Computed values

formula & symmetry & theory & remark & result \\
\hline
CaH$_{4}$Pt & Immm & OFR2 & - & m$_{h}$* (harmonic average over directions) 0.508 m₀ \\
LiTaOsGe & F$\bar{4}$3m, #216 & DFT-PBEsol & - & m$_{h}$* (harmonic average over directions) 0.477 m₀; polycrystalline shear modulus in the Voigt-Reuss-Hill approximation 89.79 GPa; Hill Young's modulus E$_{H}$ 235.2 GPa; elastic constant C$_{11}$ 273.3 GPa; elastic constant C$_{12}$ 171.8 GPa \\
Na$_{2}$PtI$_{4}$Br$_{2}$ & P$\bar{1}$, #2 & r²SCAN+D3(BJ) & - & m$_{h}$* (harmonic average over directions) 0.699 m₀; largest normal-mode wavenumber at the simulation cell's Brillouin-zone center 214.8 cm^-1; ΔH$_{mix}$ relative to Na$_{2}$PtI$_{6}$ (R$\bar{3}$) and Na$_{2}$PtBr$_{6}$ (R$\bar{3}$) 6.530 meV atom⁻¹ \\
Al4CS4 & Cmc21 & DFT-PBEsol & - & m$_{h}$* (harmonic average over directions) 0.839 m₀; polycrystalline shear modulus in the Voigt-Reuss-Hill approximation 36.39 GPa; Hill Young's modulus E$_{H}$ 92.59 GPa; largest normal-mode wavenumber at the simulation cell's Brillouin-zone center 727.8 cm^-1; Poisson's ratio ν$_{H}$ in the Hill approximation 0.272; longitudinal sound velocity v$_{l}$ (polycrystalline) 7.057 km/s \\
BaAg$_{2}$SnS$_{2}$Te$_{2}$ & C2, #5 & DFT-PBEsol & - & m$_{h}$* (harmonic average over directions) 0.737 m₀ \\
LuScV$_{2}$O$_{8}$ & I$\bar{4}$m2, #119 & HISS & - & m$_{h}$* (harmonic average over directions) 4.231 m₀; polycrystalline shear modulus in the Voigt-Reuss-Hill approximation 59.43 GPa; Hill Young's modulus E$_{H}$ 158.8 GPa; largest normal-mode wavenumber at the simulation cell's Brillouin-zone center 997.1 cm^-1; ΔH$_{mix}$ relative to ScVO$_{4}$ (I41/amd) and LuVO$_{4}$ (I41/amd) 9.414 meV atom⁻¹; Poisson's ratio ν$_{H}$ in the Hill approximation 0.336 \\
GaB$_{4}$P$_{4}$Sb & I$\bar{4}$, #82 & MS0 & - & m$_{h}$* (harmonic average over directions) 0.410 m₀ \\
CsRbGe$_{2}$F$_{6}$ & Pm, #6 & N12 & doubtful & m$_{h}$* (harmonic average over directions) 1.752 m₀ \\
Cd$_{5}$MgSe$_{3}$Te$_{3}$ & P3m1, #156 & DFT-PBEsol & doubtful: the gap is so narrow that the bands may be inverted & m$_{h}$* (harmonic average over directions) 0.161 m₀ \\
TiSn$_{3}$C$_{4}$ & P3m1, #156 & DFT-r2SCAN & - & m$_{h}$* (harmonic average over directions) 0.437 m₀ \\
Cd$_{2}$Zn$_{6}$S$_{5}$Se$_{3}$ & P3m1, #156 & LMBJ & - & m$_{h}$* (harmonic average over directions) 0.612 m₀ \\
KAgCdS2 & P2/c & r²SCAN+D4 & - & m$_{h}$* (harmonic average over directions) 1.045 m₀ \\
Rb$_{3}$Cr$_{3}$Se$_{2}$S$_{4}$ & P1, #1 & HISS & doubtful & m$_{h}$* (harmonic average over directions) 0.683 m₀ \\
Sr$_{2}$Sb$_{2}$O$_{2}$S$_{3}$ & C2/m, #12 & DFT (LDA) & - & m$_{h}$* (harmonic average over directions) 0.588 m₀ \\
YHBrI & R3m, #160 & rev-vdW-DF2 & - & m$_{h}$* (harmonic average over directions) 0.944 m₀ \\
Li$_{2}$Ga$_{2}$Se$_{3}$S & C2, #5 & WC & - & m$_{h}$* (harmonic average over directions) 0.465 m₀; ΔH$_{mix}$ relative to LiGaS$_{2}$ (I$\bar{4}$2d) and LiGaSe$_{2}$ (I$\bar{4}$2d) 1.948 meV atom⁻¹ \\